WAl4 (P1), Bi substituting for W (11-fold site), 1 in 6 by r²SCAN → lattice constant a 5.266 Å, lattice constant b 5.321 Å, lattice constant c 9.331 Å, mean distance from the doped site to its 11 nearest neighbours 2.995 Å, change in volume per atom 4.431 %
orthorhombic Sn5Sr3 (Cmcm), Ga dopant on a Sn site (GaSn) (11-fold site), substituted fraction x = 1/20 by r²SCAN → lattice constant a 10.75 Å, lattice constant b 8.662 Å, lattice constant c 10.86 Å, mean distance from the doped site to its 11 nearest neighbours 3.369 Å, change in volume per atom -0.500 %